r2SCAN+rVV10 run on Ag3Sn3Ge2P6 (I-43m), (310) surface (remark: perhaps lowered by a distortion) finished: surface energy = 0.94 J/m2
r2SCAN+rVV10 run on rock-salt lead polonide, (111) slab finished: surface energy = 0.44 J/m2